formula, symmetry, case, functional, remark, result
aluminium phosphide(111) surface, F-43m, "step-cut slab, t = 19.0 Å, 2D cell parameters 7.74 Å, 7.74 Å and 60°, on one side, Al at 2.35 Å inward of the atom nearest the vacuum", DFT (r2SCAN), may depend on the slab's thickness, QTAIM atomic charge 2.12 e; closest Al-P contact 2.358 angstrom
hafnium dioxide(100) surface, Pca2_1, "polar orthorhombic structure, axes b < c < a, 15.7 Å slab, cut between atomic planes 0.17 Å apart, with O outermost on both sides, reconstructed in a cell of 7.13 × 7.13 Å, on one of the slab's two faces, for the O atom 0.16 Å below the outermost atom", DFT (r2SCAN), may depend on the slab's thickness; not fully relaxed, QTAIM atomic charge -1.29 e; closest O-Hf contact 1.99 angstrom